We ran r²SCAN+rVV10 on an unsaturated bond on a Si atom bonded to three C atoms, close to the interface of SiO2 on 4H-SiC(1-100) (0.2 Å into the 4H-SiC from interface 1, total charge 0, reaction: Si• + HF → Si-F + H) (remark: one path at one site in one model; the released atom ends up bonded, not free; not checked against measurements) and found that its E_IS relative to neutral DB + HF(g) is -0.56 eV.